1. H-terminated Si(111) except at the reaction site, reaction SiH3CH3(g) → SiH2CH3* + H* (dissociative adsorption) at two neighbouring top atoms (bare Si and bare Si), 1.15 nm² cell: HSE06-D3(BJ)//r2SCAN+rVV10 (remark: r2SCAN+rVV10 missed its lab check on barriers) activation barrier (from the adsorbed state) 0.17 eV, transition-state energy (relative to the separated reactants) -0.23 eV, reverse barrier 2.45 eV, overall barrier (largest rise from any state to a later one) 0.17 eV
2. β-Si3N4(0001) with 6.0 NH2 and 6.0 NH per nm², reaction N-Hf(NH2)(NEtMe)2* + NH3 → N-Hf(NH2)2(NEtMe)* + HNEtMe (co-reactant's ligand exchange; following N-H* + Hf(NEtMe)4 → N-Hf(NEtMe)3* + HNEtMe and then N-Hf(NEtMe)3* + NH3 → N-Hf(NH2)(NEtMe)2* + HNEtMe; the grafted Hf is bonded to one NH and one NH2 of the surface), 1.50 nm² cell: HSE06-D3(BJ)//r2SCAN+rVV10 (remark: r2SCAN+rVV10 missed its lab check on barriers) activation barrier (from the adsorbed state) 0.88 eV, transition-state energy (relative to the separated reactants) 0.28 eV, reverse barrier (from the adsorbed products) 0.41 eV, overall barrier (largest rise from any state to a later one, desorption included) 0.96 eV
3. amorphous SiO2 with 4.1 OH per nm², carrying the product of O-H* + Mo(PhEt)2 → O-Mo(PhEt)(PhEt·H)*, reaction Mo(PhEt)(PhEt·H)* + H2 → MoH(PhEt)* + PhEt·H2, 1.45 nm² cell: ωB97M-V//r2SCAN+rVV10 (remark: not checked against measurements; a lower path may exist; one patch of a glass that a learned potential made; the precursor's own reaction is doubtful; the slab has a lower form) activation barrier (from the adsorbed state) 1.05 eV, transition-state energy (relative to the separated reactants) 0.96 eV
4. H-terminated Si(001)-(2×1) stepped surface whose SB step edges are not rebonded, reaction H* + H* → H2(g) (recombinative desorption) at two neighbouring atoms of a step's edge (Si-H and Ge-H), 4.73 nm² cell: r2SCAN+rVV10 (remark: this method missed its lab check on barriers; a spin crossing wasn't calculated; a state with two lone dangling bonds may have a lower, spin-polarized form) activation barrier 2.21 eV, reverse barrier (from the adsorbed products) 0.01 eV
5. bare tetragonal W2N(001), of the β-Mo2N type, reaction aniline → NHPh* + H* (by N-H scission, on the surface's metal atoms), 1.46 nm² cell: r2SCAN+rVV10 (remark: this method missed its lab check on barriers; the slab has a lower form) activation barrier (from the adsorbed state) 0.88 eV, transition-state energy (relative to the separated reactants) -2.65 eV
6. a-MoO3 with 4.1 OH/nm² (Mo native oxide model), reaction OH* + H2 → H* + H2O, 1.46 nm² cell: r2SCAN+rVV10 (remark: this method missed its lab check on barriers; a higher saddle may lie on the way; a lower path may exist; one patch of a glass that a learned potential made) activation barrier (from the adsorbed state) 1.32 eV, transition-state energy (relative to the separated reactants) 1.20 eV
7. bare W(110) slab, reaction C6H9* + H2 → hexyne + H* at a full inhibitor layer of 3-hexyne (bound by hexyne → C6H9* + ½ H2; 3.4 per nm²), 1.48 nm² cell: RPBE//r2SCAN+rVV10 (remark: r2SCAN+rVV10 missed its lab check on layers' densities and losses; a barrierless path may exist; a higher saddle may lie on the way; the saddle may be that of another motion) activation barrier (from the adsorbed state) 0.84 eV, transition-state energy (relative to the separated reactants) 0.86 eV
8. O-precovered Ru(0001) (θ = 0.25 ML, hcp hollows, 2×2 structure), reaction aniline → C6H7N* (in which its C bonds to the surface's O), 1.01 nm² cell: RPBE//r2SCAN+rVV10 (remark: r2SCAN+rVV10 missed its lab check on barriers) activation barrier (from the adsorbed state) 1.78 eV, transition-state energy (relative to the separated reactants) 1.48 eV
9. glassy Na2Si2O5, reaction Na-O + H2O → Na-OH + H-O of one molecule with one Na-O bond, at one 2.48 Å bond picked for a low transition state, with the attacked Na bonded to 4 O, and the leaving O to 1 Si and 3 Na at angles of 96°, 120° and 121° to the bond: r2SCAN on r2SCAN+rVV10 geometries (remark: barely checked against measurements; a learned potential made the glass; other bonds change too; probably about 0.2 eV too low, to judge by coupled cluster on molecules; the search is unsure in glasses with a metal; leaves out any barrier to the bond's final parting) activation barrier (from the molecule's lowest state beside the bond) 0.53 eV
10. GaN(0001), with three F for every four top Ga atoms, etch step *GaF + HF(g) → *GaF-F + H (on 1 N) (HF splitting its H-F bond), at a site where one N atom starts bonded to Ga at 1.95, Ga at 1.95, Ga at 1.95, Ga at 1.97 Å, 1.05 nm² cell: ωB97M-V//r2SCAN+rVV10 (remark: not checked against measurements; a higher saddle may lie on the way; a lower path may exist; the polar slab has an unscreened field; the saddle covers only a later part of the step) activation barrier (from the adsorbed state) 1.44 eV, transition-state energy (relative to the separated reactants) 0.26 eV
11. (100)-oriented germanium with a bare surface of tilted dimers in p(2×2) periodicity, etch step COF2(g) → COF (on 1 Ge) + F (on 1 Ge) (COF2 breaking its C-F bond), 1.28 nm² cell: rev-vdW-DF2//r2SCAN+rVV10 (remark: not checked against measurements) activation barrier (from the adsorbed state) 0.21 eV, transition-state energy (relative to the separated reactants) -0.23 eV, reverse barrier 1.47 eV, overall barrier (largest rise from any state to a later one) 0.21 eV
12. fluorinated (-111) surface of monoclinic HfO2 with 18.3 F atoms per nm², ligand transfer F* + BCl3 → Cl* + BFCl2, which hands Cl to a top Hf atom (originally bonded to 5 F and 3 O; already with 2 Cl in place of as many F; already 2.8 Å from its original site), 1.31 nm² cell: ωB97M-V//r2SCAN+rVV10 (remark: r2SCAN+rVV10 missed its lab check on barriers; a higher saddle may lie on the way; other bonds change too; the starting surface has a lower form; the surface is metastable, as it has a lower form) activation barrier (from the adsorbed state) 0.22 eV, overall barrier (largest rise from any state to a later one, desorption included) 1.08 eV
13. pristine TiN(100), reaction HfCp(OMe)3 → Hf(C5H5)(OMe)2* + OMe* (HfCp(OMe)3 = (cyclopentadienyl)trimethoxohafnium), 1.16 nm² cell: optB88-vdW//r2SCAN+rVV10 (remark: r2SCAN+rVV10 missed its lab check on barriers; crowded by its periodic images) activation barrier (from the adsorbed state) 1.34 eV, transition-state energy (relative to the separated reactants) -1.82 eV
14. bare Mo(110), reaction AlMe2(OiPr) → AlMe2* + OiPr* (AlMe2(OiPr) = isopropoxodimethylaluminium), 1.12 nm² cell: r2SCAN+rVV10 (remark: this method missed its lab check on barriers; a lower path may exist; other bonds change too) activation barrier (from the adsorbed state) 0.57 eV, transition-state energy (relative to the separated reactants) -2.31 eV, largest barrier from a minimum on the path itself 0.68 eV
15. otherwise clean Si0.75Ge0.25(001)-2×1, strained to the lattice of Si (−1.0%), reaction H* + H* → H2(g) (recombinative desorption) at neighbouring atoms of two dimers in one row (Si-H and Si-H), 2.36 nm² cell: rev-vdW-DF2//r2SCAN+rVV10 (remark: r2SCAN+rVV10 missed its lab check on barriers; one random arrangement of the alloy) activation barrier 1.75 eV, reverse barrier (from the adsorbed products) 0.30 eV
16. Cu(100), with half a layer of Cl in fourfold hollows (c(2×2)), reaction Cl* + H2 → H* + HCl, 1.01 nm² cell: rev-vdW-DF2//r2SCAN+rVV10 (remark: r2SCAN+rVV10 missed its lab check on barriers) activation barrier (from the adsorbed state) 1.36 eV, transition-state energy (relative to the separated reactants) 1.31 eV
17. amorphous Ta2O5 surface bearing 4.7 OH groups per nm², reaction O-H* + AlMe3 → O-AlMe2* + CH4 (first ligand exchange), 1.27 nm² cell: RPBE//r2SCAN+rVV10 (remark: r2SCAN+rVV10 missed its lab check on barriers; one patch of a glass that a learned potential made) activation barrier (from the adsorbed state) 0.09 eV, transition-state energy (relative to the separated reactants) -0.40 eV, reverse barrier (from the adsorbed products) 1.53 eV
18. bare Pt(111) slab, reaction HfCp2Cl2 → Hf(C5H5)2Cl* + Cl* (HfCp2Cl2 = dichlorobis(cyclopentadienyl)hafnium), 1.07 nm² cell: RPBE//r2SCAN+rVV10 (remark: r2SCAN+rVV10 missed its lab check on barriers; a lower, reacted state exists; its electronic state is in doubt; the saddle covers only part of the step; the saddle may be that of another motion) activation barrier (from the adsorbed state) 0.32 eV
19. AlN(10-10) surface without adsorbates, reaction In (adatom) + Al (top layer) → In (top layer) + Al (adatom) (an adatom's exchange into the top layer), 1.23 nm² cell: rev-vdW-DF2//r2SCAN+rVV10 (remark: not checked against measurements) activation barrier 2.81 eV, reverse barrier 0.63 eV